Crystal & Symmetry & Theory & Wavelength (dip in reflectance) [nm] & Reflectance (dip in reflectance) [%] \\
\hline
GaOsO$_4$ & I4$_1$md & r2SCAN & 500 & 10 \\